Computed values

Formula	Symmetry	Method	Result	measured
NbMoS4	P-3m1	PBE+D3(BJ)	density 4.896 g/cm³; mean distance to the nearest neighbour 2.431 Å; lattice constant a 3.224 Å; lattice constant c 23.90 Å; mean distance from the Nb site to its 6 nearest neighbours 2.449 Å	-
CaF2 (calcium difluoride)	P4/mmm	PBEsol	density 3.214 g/cm³; mean distance to the nearest neighbour 2.367 Å; lattice constant a 3.685 Å; lattice constant c 2.970 Å; shortest distance from Ca to another atom 2.367 Å	CaF2 (phase not stated): density = 3.198 g/cm³ (single crystal, 195 K)
LuSi2TaO8	I-4m2	LDA	density 7.044 g/cm³; mean distance to the nearest neighbour 1.707 Å; lattice constant a 6.568 Å; lattice constant c 5.903 Å; mean distance from the Lu site to its 8 nearest neighbours 2.236 Å	-
Zr2Mo2Si3Ge	Pm	PBE	density 6.486 g/cm³; mean distance to the nearest neighbour 2.597 Å; lattice constant a 5.469 Å; lattice constant b 3.159 Å; lattice constant c 7.871 Å; β of the conventional cell 90.10 °	-
Ga2B3N4P	Imm2	PBE	density 4.640 g/cm³; mean distance to the nearest neighbour 1.779 Å; lattice constant a 2.933 Å; lattice constant b 2.941 Å; lattice constant c 21.48 Å; mean distance from the Ga site to its 4 nearest neighbours 1.922 Å	-
Pd12ZnAl3	P4/mmm	PBE	density 9.914 g/cm³; mean distance to the nearest neighbour 2.745 Å; lattice constant a 3.908 Å; lattice constant c 15.61 Å; mean distance from the Pd site to its 12 nearest neighbours 2.762 Å	-
Ca2CdNiO6	P4/mmm	PBEsol	density 4.697 g/cm³; mean distance to the nearest neighbour 2.033 Å; lattice constant a 3.958 Å; lattice constant c 7.836 Å; mean distance from the Cd site to its 6 nearest neighbours 2.049 Å	-
Li3AuBr4	I4/mmm	PBE	density 4.909 g/cm³; mean distance to the nearest neighbour 2.746 Å; lattice constant a 5.496 Å; lattice constant c 12.03 Å; mean distance from the Li site to its 6 nearest neighbours 2.810 Å	-
K2LuCuI6	Fm-3m	PBEsol	density 4.776 g/cm³; mean distance to the nearest neighbour 3.059 Å; lattice constant a 11.45 Å; mean distance from the Lu site to its 6 nearest neighbours 2.928 Å	-
Ga3PAs2	P63mc	PBEsol	density 4.958 g/cm³; mean distance to the nearest neighbour 2.401 Å; lattice constant a 3.936 Å; lattice constant c 19.47 Å	-
BaMnPb2	I4/mmm	PBEsol	density 8.131 g/cm³; mean distance to the nearest neighbour 3.054 Å; lattice constant a 4.567 Å; lattice constant c 23.76 Å; mean distance from the Pb site to its 4 nearest neighbours 2.980 Å	-
IrNi	R-3m	PBEsol	density 16.73 g/cm³; mean distance to the nearest neighbour 2.561 Å; lattice constant a 2.644 Å; lattice constant c 12.34 Å; mean distance from the Ni site to its 12 nearest neighbours 2.603 Å	-
vacancy-ordered double perovskite rubidium hexachlorotitanate(IV)	-	PBEsol	density 2.963 g/cm³; mean distance to the nearest neighbour 2.595 Å; lattice constant a 9.889 Å; mean distance from the Rb site to its 12 nearest neighbours 3.499 Å	density = 2.92 g/cm³ (298 K), a = 9.94 Å (K2PtCl6 type (J1_1))
HfGeSi2O8	P3m1	r2SCAN	density 2.937 g/cm³; mean distance to the nearest neighbour 1.670 Å; lattice constant a 5.468 Å; lattice constant c 9.506 Å; mean distance from the Hf site to its 4 nearest neighbours 1.895 Å	-
CoPd2Si6	I4/mmm	PBEsol	density 5.588 g/cm³; mean distance to the nearest neighbour 2.389 Å; lattice constant a 3.812 Å; lattice constant c 18.01 Å; mean distance from the Pd site to its 8 nearest neighbours 2.487 Å	-
NbW2SiGe5	Cm	PBEsol	density 10.50 g/cm³; mean distance to the nearest neighbour 2.671 Å; lattice constant a 12.45 Å; lattice constant b 4.672 Å; lattice constant c 4.729 Å; β of the conventional cell 101.6 °	-